DFT results

The reaction Hf-O + HCl → Hf-Cl + H-O of one molecule with one Hf-O bond in amorphous phase of Hf2Si2O5N2 (in the product, at one 1.96 Å Hf–O bond picked for a low product, with the attacked Hf bonded to 6 O, and the leaving O to 2 Hf at 147° to the bond) was studied in r²SCAN+rVV10 (remark: a learned potential made the glass; other bonds change too; the molecule splits at another bond first; the attacked bond doesn't fully break), where its Bader charge of the attacked Hf equals 2.64 e, its Bader charge of the leaving O equals -1.32 e, its Bader charge of the molecule's Cl equals -0.67 e and its Bader charge of the transferred H equals 0.65 e.

Within r²SCAN+rVV10, the reaction Hf-O + H2 → Hf-H + H-O of one molecule with one Hf-O bond in amorphous phase of HfAl2O5 (at one 2 Å bond picked as typical, with the attacked Hf bonded to 7 O, and the leaving O to 1 Al and 2 Hf at angles of 103° and 121° to the bond, before the molecule comes) (remark: a learned potential made the glass) is found to have a Bader charge of the attacked Hf of 2.61 e and a Bader charge of the leaving O of -1.42 e.